First-principles data

InGa2AsSb2 in Cm, (010) surface, 6.5 Å film by GAM → ionisation energy 4.6 eV
(100) As1 Ga1 In4 Sb4 surface in I-4m2, No. 119, d_slab = 4.5 Å by HSE06 hybrid DFT → ionisation energy 5.1 eV
(010) ordered CdS₀.₅Se₀.₅ surface in Pmmn, No. 59, d_slab = 11.0 Å by r2SCAN+rVV10 → ionisation energy 5.3 eV
MgCdS2 in R3m, (11-20) surface, 10.2 Å film by r2SCAN meta-GGA → ionisation energy 6.3 eV
(100) Al6 As5 P1 surface in C2, No. 5, d_slab = 12.0 Å by DFT-LDA → ionisation energy 5.6 eV
(100) Na2 O4 P1 Tl1 surface in I-42m, No. 121, d_slab = 8.4 Å by HSE06 hybrid DFT → ionisation energy 6.4 eV
(010) Mn1 Na1 O4 Rb2 surface in P2₁/m, No. 11, d_slab = 11.9 Å by DFT (PBEsol) → ionisation energy 3.3 eV
Ca2MgSe3 in Immm, (100) surface, 8.1 Å film by HISS → ionisation energy 5.5 eV
(110) Ba1 P1 Zn1 surface in C2/m, No. 12, d_slab = 11.7 Å by HSE06 hybrid DFT (remark: doubtful: this k-mesh is coarse for a metal) → ionisation energy 2.8 eV
(100) In1 Mg2 Na1 Se4 surface in I-42m, No. 121, d_slab = 15.6 Å by r2SCAN+D3(BJ) → ionisation energy 5.7 eV
(001) marcasite-type ruthenium dinitride surface, d_slab = 5.3 Å by HSE06 hybrid DFT → ionisation energy 3.6 eV
In4GaP4As in Imm2, (100) surface, 4.1 Å film by HSE06 hybrid DFT → ionisation energy 5.6 eV
(100) Al1 Na1 Se2 surface in I4/mcm, No. 140, d_slab = 15.1 Å by mTASK → ionisation energy 6.6 eV
(100) Mg2 O3 Sr1 surface in Immm, No. 71, d_slab = 5.0 Å by HSE06 hybrid DFT → ionisation energy 4.9 eV
(001) O4 Ti1 V1 surface in C2/m, No. 12, d_slab = 6.2 Å by HSE06 hybrid DFT → ionisation energy 7.6 eV
nickel metasilicate (NiSiO₃) in C2/c, No. 15, (001) facet, d_slab = 9.7 Å by BEEF-vdW (remark: doubtful: the cells may differ in a second way, such as a distortion that only some of them made, so their differences needn't come from the stated change) → ionisation energy 6.5 eV
(010) ordered In₀.₅Al₀.₅Se surface in C2/c, No. 15, d_slab = 12.1 Å by DFT-LDA → ionisation energy 5.8 eV
ZrWMoS6, sheet by r2SCAN+SOC → ionisation energy 6.3 eV
C1 I2 Y2 in P-3m1, No. 164, two-dimensional structure, thickness 1 layer by r2SCAN+D3(BJ) → ionisation energy 5.3 eV
silver(I) tricyanomethanide (AgC₄N₃) in Ima2, No. 46, two-dimensional structure, thickness 1 layer by rVV10 → ionisation energy 5.9 eV
Ga2 In1 Se2 Te1 in Cm, No. 8, two-dimensional structure, 2-layer stack by rVV10 (remark: doubtful) → ionisation energy 5.2 eV
(010) Cd1 Mg1 S1 Se1 surface in Cm, No. 8, d_slab = 10.4 Å by vdW-DF-cx → ionisation energy 6.1 eV
(001) O5 Si2 Zn1 surface in Cmcm, No. 63, d_slab = 4.9 Å by DFT-LDA → ionisation energy 7.4 eV
strontium nitride fluoride (Sr₂NF), thin (001)-oriented layer, ~13 Å thick by HISS+SOC → ionisation energy 3.1 eV